GaPd2Sb (Pmn2_1, #31)
functional: DFT (PBEsol)
lattice constant a: 3.735 Å
lattice constant b: 5.990 Å
lattice constant c: 6.232 Å
density: 9.630 g/cm³
mean distance to the nearest neighbour: 2.571 Å
shortest distance between two atoms: 2.525 Å

Ga6P2AsSb3 (Pm, #6)
functional: DFT (PBEsol)
lattice constant a: 7.120 Å
lattice constant b: 4.114 Å
lattice constant c: 10.07 Å

C40 TaSi2 (P6_222, #180), gallium incorporated on the silicon sublattice, 16.7% Ga-doped
functional: DFT (PBEsol)
lattice constant a: 4.784 Å
lattice constant c: 6.621 Å
mean distance from the doped site to its 14 nearest neighbours: 2.860 Å
change in volume per atom: 1.860 %

Ge3Sn (P3m1), Ga substituting for Sn, 25% Ga
functional: DFT (PBE)
lattice constant a: 4.162 Å
lattice constant c: 6.951 Å
mean distance from the doped site to its 4 nearest neighbours: 2.495 Å
change in volume per atom: -2.964 %

PtCuAl4 (I422), In substituting for Al, 25% In
functional: DFT (PBE)
lattice constant a: 6.295 Å
lattice constant c: 5.133 Å
mean distance from the doped site to its 15 nearest neighbours: 3.086 Å
change in volume per atom: 7.460 %

TlInCs2H6 (Fm-3m, #225)
functional: DFT (PBEsol)
remark: doubtful: the k-mesh, or the interpolation on it, may be too coarse
lattice constant a: 8.852 Å

AlIn2N3 (P3m1, #156)
functional: DFT (PBEsol)
lattice constant a: 3.377 Å
lattice constant c: 8.364 Å

Mg5Zn2O7 (P-1)
functional: DFT (PBE)
lattice constant a: 3.024 Å
lattice constant b: 6.751 Å
lattice constant c: 7.404 Å

NbSiAs, (100) film, about 10 Å thick
functional: DFT (PBEsol)
lattice constant a: 3.475 Å
lattice constant b: 7.875 Å
mean distance to the nearest neighbour: 2.564 Å
height between the outermost atoms: 8.691 Å

ScBN2 (C2/m, #12)
functional: DFT (PBE)
lattice constant a: 11.21 Å
lattice constant b: 2.702 Å
lattice constant c: 5.508 Å
density: 3.701 g/cm³
mean distance to the nearest neighbour: 1.654 Å
β of the conventional cell: 115.7 °

Co5Fe (P-6m2, #187), aluminum incorporated on the cobalt sublattice (site 2 of 3), 20% Al-doped
functional: DFT (PBEsol)
lattice constant a: 2.536 Å
lattice constant c: 11.79 Å
mean distance from the doped site to its 12 nearest neighbours: 2.499 Å
change in volume per atom: 4.132 %

La2O3 (P6/mmm, #191), +2% biaxial strain in the (0001) plane
functional: DFT (PBEsol)
lattice constant a: 6.425 Å
lattice constant c: 3.226 Å

Si (P-3m1)
functional: DFT (PBE)
lattice constant a: 3.850 Å
lattice constant c: 6.361 Å

orthorhombic MgSiN2 (Pna21), Sb substituting for Si, 1 in 8
functional: DFT (PBEsol)
lattice constant a: 5.402 Å
lattice constant b: 6.486 Å
lattice constant c: 5.066 Å
mean distance from the doped site to its 4 nearest neighbours: 2.073 Å
change in volume per atom: 4.108 %

GaIn3PAs3 (R3m, #160)
functional: DFT (PBE)
lattice constant a: 4.261 Å
lattice constant c: 41.86 Å

NbTaLi2O6 (R3, #146), tungsten incorporated on the niobium sublattice, on 1 of 4 sublattice sites
functional: DFT (PBEsol)
lattice constant a: 5.197 Å
lattice constant c: 14.16 Å
mean distance from the doped site to its 6 nearest neighbours: 1.982 Å
change in volume per atom: -0.348 %

AlTi (C2/m, #12)
functional: DFT (r2SCAN)
lattice constant a: 10.06 Å
lattice constant b: 2.948 Å
lattice constant c: 4.759 Å

FeCuI4 (P2/m, #10)
functional: rev-vdW-DF2
lattice constant a: 6.600 Å
lattice constant b: 3.880 Å
lattice constant c: 7.088 Å
density: 5.738 g/cm³
mean distance to the nearest neighbour: 2.737 Å
β of the conventional cell: 91.62 °

Si5C (P-6m2, #187), gallium incorporated on the silicon sublattice (site 3 of 5), on 1 of 30 sublattice sites
functional: DFT (r2SCAN)
lattice constant a: 3.564 Å
lattice constant c: 18.19 Å
mean distance from the doped site to its 4 nearest neighbours: 2.313 Å
change in volume per atom: -0.003 %

Mg4Hg2Se3Te3 (P3m1, #156)
functional: DFT (PBEsol)
lattice constant a: 4.427 Å
lattice constant c: 21.35 Å

Zr2HfN3 (P-3m1, #164), chlorine incorporated on the nitrogen sublattice (next to 3 Hf and 3 Zr), on 1 of 12 sublattice sites
functional: DFT (PBEsol)
lattice constant a: 3.248 Å
lattice constant c: 7.958 Å
mean distance from the doped site to its 6 nearest neighbours: 2.500 Å
change in volume per atom: 3.872 %

Cd4SSeTe2 (R3m), Br substituting for Te (site 2 of 2), 1 in 8
functional: DFT (PBE)
lattice constant a: 4.492 Å
lattice constant c: 44.27 Å
mean distance from the doped site to its 4 nearest neighbours: 2.964 Å
change in volume per atom: 0.884 %

HgCu2Br4 (I-42m, #121), bismuth incorporated on the mercury sublattice, on 1 of 5 sublattice sites
functional: DFT (r2SCAN)
lattice constant a: 5.651 Å
lattice constant c: 12.37 Å
mean distance from the doped site to its 4 nearest neighbours: 2.805 Å
change in volume per atom: 2.394 %

Cd2SSe (R-3m, #166), chlorine incorporated on the sulfur sublattice, 14.3% Cl-doped
functional: DFT (PBE)
lattice constant a: 3.995 Å
lattice constant c: 19.53 Å
mean distance from the doped site to its 6 nearest neighbours: 2.949 Å
change in volume per atom: 1.227 %